Calculated properties

compound	symmetry	system	functional	remark	result
β-Si3N4	P63/m	C on Si's site next to interstitial H, charge 0, spin 1/2, about Cs symmetry, nucleus: N with 1 C at 1.44 Å and 2 Si at 1.77 Å, 1.44 Å from the atom with the most spin	PBEsol on HSE06 geometries	this charge is never the stable one	isotropic hyperfine parameter A<sub>iso</sub> of ¹⁴N -2.50 MHz; b(¹⁴N) in A∥ = a + 2b 4.24 MHz; spin-up minus spin-down electron count in the atom's Voronoi cell 0.087 electrons
gallium nitride (GaN)	-	point defect Ti<sub>Ga</sub>, charge 0, spin 1/2, about Cs symmetry, nucleus: N with 3 Ga at 1.93 to 1.94 Å and 1 Ti at 2.01 Å, 2.01 Å from the atom with the most spin, mean of 2 alike	DFT-HSE06	-	isotropic hyperfine parameter A<sub>iso</sub> of ¹⁴N -3.55 MHz; b(¹⁴N) in A∥ = a + 2b 0.57 MHz; e²Qq/h (¹⁴N) -1.66 MHz; electric field gradient asymmetry parameter 0.18; spin-up minus spin-down electron count in the atom's Voronoi cell 0.012 electrons; N<sub>s</sub>↑ − N<sub>s</sub>↓ in the atom's PAW sphere -0.001 electrons
aluminum nitride (AlN)	-	point defect Al<sub>i</sub>, charge +2, spin 1/2, about C3v symmetry, nucleus: N with 4 Al at 1.88 to 1.90 Å, 4.72 Å from the atom with the most spin, mean of 3 alike	DFT-HSE06	this charge is never the stable one; rough, as it's sensitive to the k-mesh	isotropic hyperfine parameter A<sub>iso</sub> of ¹⁴N 3.06 MHz; b(¹⁴N) in A∥ = a + 2b 0.14 MHz
sinoite (disilicon dinitride oxide)	-	N<sub>O</sub>–H<sub>i</sub>, charge -1, spin 1/2, about Cs symmetry, nucleus: N with 3 Si at 1.71 to 1.76 Å, 1.76 Å from the atom with the most spin, mean of 2 alike	DFT-HSE06	this charge is never the stable one	isotropic hyperfine parameter A<sub>iso</sub> of ¹⁴N 30.9 MHz; b(¹⁴N) in A∥ = a + 2b 0.89 MHz; e²Qq/h (¹⁴N) -2.19 MHz; electric field gradient asymmetry parameter 0.16; spin-up minus spin-down electron count in the atom's Voronoi cell 0.042 electrons; N<sub>s</sub>↑ − N<sub>s</sub>↓ in the atom's PAW sphere 0.009 electrons